BaCdOSe in P63mc was studied in r2SCAN+D4, where its hole mass (harmonic mean over directions) equals 0.478 m_e.
Within DFT (r2SCAN), Sr<sub>3</sub>BaCl<sub>8</sub> in Pm-3m, no. 221 is found to have a hole mass (harmonic mean over directions) of 1.125 m_e, a highest zone-centre vibration of the computed cell of 210.1 cm⁻¹ and an energy of mixing from SrCl2 and BaCl2 in the Fm-3m structure of 6.526 meV/atom.
Within AM05+U, Zn<sub>2</sub>CdS<sub>3</sub> in I-4m2, no. 119 (+0.75% (001) biaxial strain) is found to have a hole mass (harmonic mean over directions) of 0.385 m_e.
Within DFT (PBEsol), Pb<sub>5</sub>S<sub>4</sub>Te in I-4m2, no. 119 is found to have a hole mass (harmonic mean over directions) of 0.587 m_e.
Within DFT (r2SCAN), NbScO<sub>4</sub> in C2/m, no. 12 is found to have a hole mass (harmonic mean over directions) of 5.795 m_e, a shear modulus (Hill average) of 54.28 GPa, a Young's modulus (Hill average) of 146.8 GPa, an energy relative to the P2/c structure of 22.79 meV/atom and a Poisson's ratio (Hill average) of 0.353.
B<sub>3</sub>NP<sub>2</sub> in Imm2, no. 44 was studied in DFT (r2SCAN), where its hole mass (harmonic mean over directions) equals 0.279 m_e.
Within DFT (r2SCAN), InScN<sub>2</sub> in Pmn2<sub>1</sub>, no. 31 is found to have a hole mass (harmonic mean over directions) of 1.083 m_e.
CoZrAs in F-43m, no. 216 was studied in DFT-LDA, where its hole mass (harmonic mean over directions) equals 1.178 m_e, its shear modulus (Hill average) equals 94.58 GPa, its Young's modulus (Hill average) equals 241.2 GPa, its elastic constant C11 equals 319.4 GPa and its elastic constant C12 equals 108.8 GPa.
AlGaSe<sub>3</sub> in Cc, no. 9 was studied in SCAN+rVV10 (remark: doubtful), where its hole mass (harmonic mean over directions) equals 0.640 m_e.
Within DFT (PBEsol), ScGaAlN3 in P3m1 is found to have a hole mass (harmonic mean over directions) of 0.669 m_e, a shear modulus (Hill average) of 142.6 GPa, a Young's modulus (Hill average) of 354.9 GPa, an elastic constant C11 of 469.2 GPa and an elastic constant C12 of 131.7 GPa.
Cd<sub>2</sub>Mg<sub>2</sub>SeTe<sub>3</sub> in Fmm2, no. 42 was studied in optPBE-vdW, where its hole mass (harmonic mean over directions) equals 0.312 m_e, its shear modulus (Hill average) equals 12.99 GPa, its Young's modulus (Hill average) equals 34.89 GPa, its Poisson's ratio (Hill average) equals 0.343 and its longitudinal speed of sound in a polycrystal equals 3.460 km/s.
LiAgTa2O6 in R3 was studied in DFT (r2SCAN) (remark: doubtful), where its hole mass (harmonic mean over directions) equals 1.871 m_e.